First-principles data

With r2SCAN + T-matrix and Boltzmann transport, we obtain for Sb on Al's site in wurtzite AlN (P63mc) (charge +2, no free-carrier scattering, 1e20 defects/cm³, averaged over directions) (remark: this method missed its lab check on dopants that give free carriers; the defect's scattering is probably a little low) a κL at 200 K of 173 W m⁻¹ K⁻¹, a κL at 400 K of 103 W m⁻¹ K⁻¹ and a κL at 600 K of 74.8 W m⁻¹ K⁻¹.
With HSE06 (partly with r2SCAN force constants) + T-matrix and Boltzmann transport, we obtain for In-site Er in c-In₂O₃ (In site with C2 symmetry, neutral charge state, defect concentration 1 × 10²⁰ cm⁻³) (remark: the same calculation in r2SCAN missed its lab check) a κL at 200 K of 20.5 W m⁻¹ K⁻¹, a κL at 400 K of 8.98 W m⁻¹ K⁻¹ and a κL at 600 K of 6.06 W m⁻¹ K⁻¹.
With PBEsol (partly with r2SCAN force constants) + T-matrix and Boltzmann transport, we obtain for a Cl_N center in cubic boron nitride (charge state +1, 1 unpaired electron, free-carrier scattering neglected, defect concentration 1 × 10²⁰ cm⁻³) (remark: the same calculation in r2SCAN missed its lab check on dopants that give free carriers; the defect's scattering is probably a little low; leaves out scattering by the defect's spin or reorientation; rough, as a distortion around the defect is nearly unstable; rough, as it relaxed to another structure than r2SCAN's; that move may be an artifact of one k-point) a κL at 200 K of 446 W m⁻¹ K⁻¹, a κL at 400 K of 286 W m⁻¹ K⁻¹ and a κL at 600 K of 244 W m⁻¹ K⁻¹.
With PBEsol (partly with r2SCAN force constants) + T-matrix and Boltzmann transport, we obtain for a P_Zn center in wurtzite zinc monoxide (direction-averaged, q = +3, n_def = 1e20 cm⁻³, carrier-phonon scattering not included) (remark: the same calculation in r2SCAN missed its lab check on dopants that give free carriers; the defect's scattering is probably a little low) a κL at 200 K of 31.6 W m⁻¹ K⁻¹, a κL at 400 K of 17.4 W m⁻¹ K⁻¹ and a κL at 600 K of 12.0 W m⁻¹ K⁻¹.
With r2SCAN + T-matrix and Boltzmann transport, we obtain for a Cd_Ge center in diamond-cubic germanium (Fd-3m, cubic) (charge state -2, free-carrier scattering neglected, defect concentration 1 × 10²⁰ cm⁻³) (remark: this method missed its lab check on dopants that give free carriers) a κL at 200 K of 51.1 W m⁻¹ K⁻¹, a κL at 400 K of 28.5 W m⁻¹ K⁻¹ and a κL at 600 K of 19.9 W m⁻¹ K⁻¹.
With HSE06 (partly with r2SCAN force constants) + T-matrix and Boltzmann transport, we obtain for a Sn_Zn center in cubic zinc monoselenide (charge state +2, free-carrier scattering neglected, defect concentration 1 × 10²⁰ cm⁻³) (remark: the same calculation in r2SCAN missed its lab check on dopants that give free carriers; the defect's scattering is probably a little low; the change in the bonds probably reaches beyond the atoms calculated) a κL at 200 K of 20.1 W m⁻¹ K⁻¹, a κL at 400 K of 10.4 W m⁻¹ K⁻¹ and a κL at 600 K of 6.73 W m⁻¹ K⁻¹.
Calculations on Zr on C's site in 3C-SiC (F-43m) (neutral, Zr relaxed off the site, like an interstitial beside a vacancy, 1e20 defects/cm³) with HSE06 (partly with r2SCAN force constants) + T-matrix and Boltzmann transport (remark: the same calculation in r2SCAN missed its lab check; may not be converged in the phonon mesh; from a small supercell, whose images affect the defect strongly) yield a κL at 200 K of 196 W m⁻¹ K⁻¹, a κL at 400 K of 128 W m⁻¹ K⁻¹ and a κL at 600 K of 98.3 W m⁻¹ K⁻¹.
Calculations on a Si_N center in hexagonal gallium mononitride (direction-averaged, q = -1, n_def = 1e20 cm⁻³, carrier-phonon scattering not included) with PBEsol (partly with r2SCAN force constants) + T-matrix and Boltzmann transport (remark: the same calculation in r2SCAN missed its lab check on dopants that give free carriers; the defect's scattering is probably a little low; the change in the bonds probably reaches beyond the atoms calculated) yield a κL at 200 K of 172 W m⁻¹ K⁻¹, a κL at 400 K of 90.5 W m⁻¹ K⁻¹ and a κL at 600 K of 63.7 W m⁻¹ K⁻¹.
With r2SCAN + T-matrix and Boltzmann transport, we obtain for a Cl_As center in zinc-blende aluminium arsenide (charge state +2, free-carrier scattering neglected, defect concentration 1 × 10²⁰ cm⁻³) (remark: this method missed its lab check on dopants that give free carriers; the defect's scattering is probably a little low; rough, as an atom is too loosely held to be harmonic) a κL at 200 K of 29.5 W m⁻¹ K⁻¹, a κL at 400 K of 22.2 W m⁻¹ K⁻¹ and a κL at 600 K of 17.3 W m⁻¹ K⁻¹.
Calculations on a Na_Zn center in IGZO (R3m, rhombohedral) (modeled as ordered, 1 x 10^20 defects per cm^3 of charge -1, ignoring phonon scattering by free carriers, mean over all directions) with PBEsol (partly with r2SCAN force constants) + T-matrix and Boltzmann transport (remark: the same calculation in r2SCAN missed its lab check on dopants that give free carriers; the defect's scattering is probably a little low; the change in the bonds probably reaches beyond the atoms calculated; the real, disordered material conducts heat much less well) yield a κL at 200 K of 35.8 W m⁻¹ K⁻¹, a κL at 400 K of 15.3 W m⁻¹ K⁻¹ and a κL at 600 K of 9.63 W m⁻¹ K⁻¹.
With PBEsol (partly with r2SCAN force constants) + T-matrix and Boltzmann transport, we obtain for an As_Hf center in monoclinic hafnium(IV) oxide (P2₁/c, monoclinic) (direction-averaged, q = -1, n_def = 1e20 cm⁻³, carrier-phonon scattering not included) (remark: the same calculation in r2SCAN missed its lab check on dopants that give free carriers; the defect's scattering is probably a little low; the host's anharmonic force constants fit less well than usual) a κL at 200 K of 18.8 W m⁻¹ K⁻¹, a κL at 400 K of 8.90 W m⁻¹ K⁻¹ and a κL at 600 K of 6.05 W m⁻¹ K⁻¹.
With HSE06 (partly with r2SCAN force constants) + T-matrix and Boltzmann transport, we obtain for a Cr_Be center in wurtzite beryllium monoxide (orientation-averaged, defect charge -1, spin moment 5 μB, concentration 1·10²⁰ cm⁻³, neglecting scattering by free electrons and holes) (remark: the same calculation in r2SCAN missed its lab check on dopants that give free carriers; the defect's scattering is probably a little low; leaves out scattering by the defect's spin or reorientation) a κL at 200 K of 205 W m⁻¹ K⁻¹, a κL at 400 K of 131 W m⁻¹ K⁻¹ and a κL at 600 K of 96.1 W m⁻¹ K⁻¹.
Calculations on a Na_Ga center in zinc-blende gallium monoarsenide (F-43m, cubic) (charge state -2, free-carrier scattering neglected, defect concentration 1 × 10²⁰ cm⁻³) with PBEsol (partly with r2SCAN force constants) + T-matrix and Boltzmann transport (remark: the same calculation in r2SCAN missed its lab check on dopants that give free carriers; the defect's scattering is probably a little low; rough, as an atom is too loosely held to be harmonic) yield a κL at 200 K of 21.1 W m⁻¹ K⁻¹, a κL at 400 K of 12.7 W m⁻¹ K⁻¹ and a κL at 600 K of 9.11 W m⁻¹ K⁻¹.
Calculations on a Hᵢ center in zinc-blende aluminium antimonide (charge state -1, free-carrier scattering neglected, defect concentration 1 × 10²⁰ cm⁻³) with HSE06 (partly with r2SCAN force constants) + T-matrix and Boltzmann transport (remark: the same calculation in r2SCAN missed its lab check on dopants that give free carriers; the defect's scattering is probably a little low; rough, as an atom is too loosely held to be harmonic) yield a κL at 200 K of 37.9 W m⁻¹ K⁻¹, a κL at 400 K of 22.3 W m⁻¹ K⁻¹ and a κL at 600 K of 16.2 W m⁻¹ K⁻¹.
With HSE06 (partly with r2SCAN force constants) + T-matrix and Boltzmann transport, we obtain for Zn on C's site in C (Fd-3m) (charge -2, no free-carrier scattering, 1e20 defects/cm³) (remark: the same calculation in r2SCAN missed its lab check on dopants that give free carriers; from a small supercell, whose images affect the defect strongly) a κL at 200 K of 1040 W m⁻¹ K⁻¹, a κL at 400 K of 533 W m⁻¹ K⁻¹ and a κL at 600 K of 459 W m⁻¹ K⁻¹.
With PBEsol (partly with r2SCAN force constants) + T-matrix and Boltzmann transport, we obtain for a Se_O center in corundum (aluminum(III) oxide) (neutral defects, 1 × 10²⁰ cm⁻³, directionally averaged) (remark: the same calculation in r2SCAN missed its lab check) a κL at 200 K of 41.5 W m⁻¹ K⁻¹, a κL at 400 K of 19.6 W m⁻¹ K⁻¹ and a κL at 600 K of 13.6 W m⁻¹ K⁻¹.
Calculations on Na on Ga's site in beta-Ga2O3 (C2/m) (octahedral Ga site, charge -2, no free-carrier scattering, 1e20 defects/cm³, averaged over directions) with HSE06 (partly with r2SCAN force constants) + T-matrix and Boltzmann transport (remark: the same calculation in r2SCAN missed its lab check on dopants that give free carriers; the defect's scattering is probably a little low) yield a κL at 200 K of 22.9 W m⁻¹ K⁻¹, a κL at 400 K of 10.8 W m⁻¹ K⁻¹ and a κL at 600 K of 7.17 W m⁻¹ K⁻¹.
Calculations on a Mg_Ga center in cubic gallium(III) antimonide (charge state -1, free-carrier scattering neglected, defect concentration 1 × 10²⁰ cm⁻³) with r2SCAN + T-matrix and Boltzmann transport (remark: this method missed its lab check on dopants that give free carriers; the defect's scattering is probably a little low) yield a κL at 200 K of 31.4 W m⁻¹ K⁻¹, a κL at 400 K of 17.6 W m⁻¹ K⁻¹ and a κL at 600 K of 11.9 W m⁻¹ K⁻¹.
With r2SCAN + T-matrix and Boltzmann transport, we obtain for interstitial Li in zinc-blende InP (F-43m) (charge +1, no free-carrier scattering, 1e20 defects/cm³) (remark: this method missed its lab check on dopants that give free carriers; the defect's scattering is probably a little low) a κL at 200 K of 63.4 W m⁻¹ K⁻¹, a κL at 400 K of 31.3 W m⁻¹ K⁻¹ and a κL at 600 K of 19.5 W m⁻¹ K⁻¹.
With HSE06 (partly with r2SCAN force constants) + T-matrix and Boltzmann transport, we obtain for a Sb_Al center in zinc-blende aluminum monophosphide (charge state +2, free-carrier scattering neglected, defect concentration 1 × 10²⁰ cm⁻³) (remark: the same calculation in r2SCAN missed its lab check on dopants that give free carriers; the defect's scattering is probably a little low) a κL at 200 K of 58.3 W m⁻¹ K⁻¹, a κL at 400 K of 34.5 W m⁻¹ K⁻¹ and a κL at 600 K of 25.1 W m⁻¹ K⁻¹.
Calculations on a Sn_Mg center in rock-salt magnesium monoxide (charge state 0, 1×10²⁰ defects per cm³) with r2SCAN + T-matrix and Boltzmann transport (remark: this method missed its lab check) yield a κL at 200 K of 49.6 W m⁻¹ K⁻¹, a κL at 400 K of 28.3 W m⁻¹ K⁻¹ and a κL at 600 K of 19.3 W m⁻¹ K⁻¹.
With HSE06 (partly with r2SCAN force constants) + T-matrix and Boltzmann transport, we obtain for C on N's site in beta-Si3N4 (P63/m) (2c (on the threefold axis) N site, charge -1, no free-carrier scattering, 1e20 defects/cm³, averaged over directions) (remark: the same calculation in r2SCAN missed its lab check on dopants that give free carriers; the defect's scattering is probably a little low; the change in the bonds probably reaches beyond the atoms calculated; this method makes the pure crystal's conductivity far too high) a κL at 200 K of 305 W m⁻¹ K⁻¹, a κL at 400 K of 124 W m⁻¹ K⁻¹ and a κL at 600 K of 75.9 W m⁻¹ K⁻¹.
With HSE06 (partly with r2SCAN force constants) + T-matrix and Boltzmann transport, we obtain for Se on Si's site in diamond cubic Si (Fd-3m) (charge +2, no free-carrier scattering, 1e20 defects/cm³) (remark: the same calculation in r2SCAN missed its lab check on dopants that give free carriers; from a small supercell, whose images affect the defect strongly) a κL at 200 K of 141 W m⁻¹ K⁻¹, a κL at 400 K of 72.4 W m⁻¹ K⁻¹ and a κL at 600 K of 49.9 W m⁻¹ K⁻¹.
Calculations on an O_P center in cubic boron monophosphide (charge state +1, free-carrier scattering neglected, defect concentration 1 × 10²⁰ cm⁻³) with r2SCAN + T-matrix and Boltzmann transport (remark: this method missed its lab check on dopants that give free carriers) yield a κL at 200 K of 337 W m⁻¹ K⁻¹, a κL at 400 K of 163 W m⁻¹ K⁻¹ and a κL at 600 K of 116 W m⁻¹ K⁻¹.
Calculations on a Si_Ge center in tetragonal germanium(IV) oxide (neutral defects, 1 × 10²⁰ cm⁻³, directionally averaged) with r2SCAN + T-matrix and Boltzmann transport (remark: this method missed its lab check) yield a κL at 200 K of 85.0 W m⁻¹ K⁻¹, a κL at 400 K of 35.0 W m⁻¹ K⁻¹ and a κL at 600 K of 22.2 W m⁻¹ K⁻¹.
Calculations on Sb on Ge's site in zinc-blende GeSi (F-43m) (ordered model, charge +1, no free-carrier scattering, 1e20 defects/cm³) with PBEsol (partly with r2SCAN force constants) + T-matrix and Boltzmann transport (remark: the same calculation in r2SCAN missed its lab check on dopants that give free carriers; the real, disordered material conducts heat much less well) yield a κL at 200 K of 98.5 W m⁻¹ K⁻¹, a κL at 400 K of 52.7 W m⁻¹ K⁻¹ and a κL at 600 K of 36.3 W m⁻¹ K⁻¹.
Calculations on a B_Zr center in monoclinic zirconium(IV) oxide (P2₁/c, monoclinic) (1E20 defects/cm3 of charge -1, B shifted off its lattice site (interstitial-like, adjacent vacancy), no phonon scattering by carriers, direction-averaged) with PBEsol (partly with r2SCAN force constants) + T-matrix and Boltzmann transport (remark: the same calculation in r2SCAN missed its lab check on dopants that give free carriers; the defect's scattering is probably a little low; the host's anharmonic force constants fit less well than usual) yield a κL at 200 K of 11.8 W m⁻¹ K⁻¹, a κL at 400 K of 6.62 W m⁻¹ K⁻¹ and a κL at 600 K of 4.83 W m⁻¹ K⁻¹.
Calculations on a Be_B center in c-boron monoarsenide (charge state -1, free-carrier scattering neglected, defect concentration 1 × 10²⁰ cm⁻³) with HSE06 (partly with r2SCAN force constants) + T-matrix and Boltzmann transport (remark: the same calculation in r2SCAN missed its lab check on dopants that give free carriers) yield a κL at 200 K of 413 W m⁻¹ K⁻¹, a κL at 400 K of 266 W m⁻¹ K⁻¹ and a κL at 600 K of 204 W m⁻¹ K⁻¹.
Calculations on Sn on In's site in zinc-blende InAs (F-43m) (charge +1, no free-carrier scattering, 1e20 defects/cm³) with HSE06 (partly with r2SCAN force constants) + T-matrix and Boltzmann transport (remark: the same calculation in r2SCAN missed its lab check on dopants that give free carriers; the defect's scattering is probably a little low) yield a κL at 200 K of 40.5 W m⁻¹ K⁻¹, a κL at 400 K of 18.0 W m⁻¹ K⁻¹ and a κL at 600 K of 11.0 W m⁻¹ K⁻¹.